rVV10 predicts that Br<sub>2</sub>ClSc (P1) has a volume of 29 Å³ per atom.
PET-OMat-S (machine-learned potential) predicts that rhombohedral perovskite CuLaO<sub>3</sub> (+2.4% strain along the [0001] axis, no transverse cell relaxation) has a strain energy E<sub>s</sub> of 5.070 meV/atom and a uniaxial stress (tension positive) of 5.563 GPa.
r2SCAN meta-GGA gives C<sub>2</sub>SiSnY<sub>6</sub> (Fm-3m) a unit-cell parameter a of 9.688 Å, a crystallographic density D<sub>x</sub> of 5.144 g/cc, a nearest-neighbor distance averaged over all atoms of 2.623 Å and a mean separation ⟨d⟩ between yttrium and its 2 closest neighbors of 2.422 Å.
DFT (PBEsol) predicts that InGaAl3As5 (R3m) (remark: doubtful) has a lattice thermal conductivity parallel to c (300 K) of 10.33 W/(m K).
r2SCAN meta-GGA predicts that Al<sub>2</sub>WZn (I-4m2) (at a pressure of 15 GPa) (remark: without LO-TO splitting) has a top zone-centre optical mode of 414 cm^-1.
rVV10 gives Hf3Te2 (I4/mmm) (+1.5% biaxial strain in the (001) plane, other dimensions held) (remark: without LO-TO splitting) a top zone-centre optical mode of 165 cm^-1.
r²SCAN+D3(BJ) predicts that Hf<sub>3</sub>O<sub>8</sub>Ti (C2/m) ((001) in-plane biaxial strain of -2.4%) has a calculated energy band gap of 3.2 eV.
PET-OMAD-S (machine-learned potential) gives Pb4Br4ICl3 (Cm) (remark: doubtful: it includes the strain energy of another functional's geometry) a mixing enthalpy with respect to P21/m PbBrI and P21/m PbBrCl of 18.47 meV/atom.
r²SCAN+SOC gives Ge<sub>4</sub>Hf<sub>3</sub>Sb<sub>4</sub>Zr (I4mm) a volume of 21 Å³ per atom.
r2SCAN meta-GGA predicts that TiZr3Ga2 (Fmm2) (on the lattice of HfZr3Ga2) has an electron-phonon resistivity at 300 K of 55 micro-ohm cm.
HSE06 hybrid DFT gives PtN2 (Pa-3) a calculated min. direct gap of 2.723 eV.
r²SCAN+D3(BJ) predicts that cinnabar (HgS) (P3221) (+1.5% uniaxial strain along [0001]) has a unit-cell parameter a of 4.164 Å, a lattice parameter c of 9.699 Å, a crystallographic density D<sub>x</sub> of 7.959 g/cc, a nearest-neighbor distance averaged over all atoms of 2.388 Å, a shortest Hg–neighbor distance in the first coordination shell of 2.388 Å and a d<sub>max</sub> from Hg to its first coordination shell of 2.388 Å. When unstrained HgS (cinnabar, P3121) is measured, a = 4.16, c = 9.54 Å. When unstrained HgS (trigonal, red, P3121) is measured, the density is 8.1 g/cm³ (293 K).
SevenNet-l3i5 (machine-learned potential) gives F<sub>2</sub>Lu<sub>2</sub>OSe (R-3m) ((11-20) in-plane biaxial strain of -1%) a volume of 15 Å³ per atom.
PET-OMat-S (machine-learned potential) predicts that Cr<sub>4</sub>IrRh<sub>3</sub> (I4/mmm) has a volume of 13 Å³ per atom.
HSE06 hybrid DFT predicts that In6Sb3Te2Se (C2/m) has a volume of 28 Å³ per atom.
CAM-B3LYP predicts that Ge<sub>2</sub>NbO<sub>8</sub>Sc (I-4) has a B<sub>0</sub> of 229 GPa.